Calculated properties

Q: What does DFT-HSE06 give for Al2AsSb (Pmn21) (at 4.5 GPa)?
A: The computed smallest direct gap is 1.365 eV.

Task: estimate the DFT-r2SCAN result for tetragonal Ga2SiSe (I-42d) (biaxially strained by +0.5% in the (100) plane).
Answer: static permittivity 14.4

Task: estimate the AM05 result for tetragonal TiNiRu5 (P4/mmm).
Answer: computed band gap 0.00 eV

Task: estimate the DFT-HSE06 result for InAl4SbP4 (Cm).
Answer: volume 23.0 Å³ per atom

Task: estimate the PET-OMAD-S (machine-learned potential) result for rhombohedral La2PAs (R-3m).
Answer: bulk modulus 71 GPa

Task: estimate the DFT-r2SCAN result for trigonal Sr3TiAl2O9 (P-3m1).
Answer: volume 11.3 Å³ per atom

Task: estimate the AM05 result for Ca2La4CoNi3 (Cm) (+2% biaxial strain in the (001) plane).
Answer: volume 25.8 Å³ per atom

Q: What does DFT-HSE06 give for orthorhombic GeSi3C3Sn (Amm2)?
A: The volume is 13.9 Å³ per atom.

Q: What does DFT-PBEsol give for trigonal Th2N2Se (P-3m1) (under uniaxial strain of +1% in the [1-100] direction)?
A: The static permittivity is 21.5.

Task: estimate the r²SCAN+D4 result for orthorhombic Rb4AuBr3 (Cmmm).
Answer: highest zone-centre vibration of the computed cell 93.74 cm⁻¹

Q: What does DFT-HSE06 give for rhombohedral SrMgInZn (R3m)?
A: The computed band gap is 0.00 eV.

Q: What does DFT-r2SCAN give for orthorhombic TiAl3 (Fmmm)?
A: The density of states within about 0.4 eV of the Fermi level is 0.429 states/eV per atom.